## β-Si3N4(10-10) with 4.5 NH2 and 4.5 NH per nm², after adsorbing 6.0 HF per nm², 1.32 nm² cell
r2SCAN+rVV10 results
surface-modification-induced change in vacuum level relative to the electrostatic potential at the slab center: 0.00 eV

## (0001) surface of AlN, three quarters of its topmost aluminum atoms capped by NH2 and the remainder by NH3, following adsorption of 2.0 HCl per square nanometer, simulation cell with a 1.00 nm² cross-section parallel to the surface
RPBE//r2SCAN+rVV10 results
remark: a rebuilt layer, which a real surface needn't reach; the polar slab has an unscreened field
surface-modification-induced change in vacuum level relative to the electrostatic potential at the slab center: 0.72 eV

## 4H-SiC(000-1) with a full H monolayer on the surface C atoms, after 6.1 nm⁻² of the H have been replaced by F, simulation cell with a 0.98 nm² cross-section parallel to the surface
rev-vdW-DF2//r2SCAN+rVV10 results
remark: a rebuilt layer, which a real surface needn't reach; on the hexagonally stacked one of this polytype's two terraces; r2SCAN+rVV10 missed its lab check on level shifts
surface-modification-induced change in vacuum level relative to the electrostatic potential at the slab center: 2.20 eV

## InP(110) + 1.4 Cl/nm² (adsorbed on the bare surface), simulation cell with a 1.47 nm² cross-section parallel to the surface
r2SCAN+rVV10 results
remark: a rebuilt layer, which a real surface needn't reach; this method missed its lab check on level shifts
surface-modification-induced change in vacuum level relative to the electrostatic potential at the slab center: 0.57 eV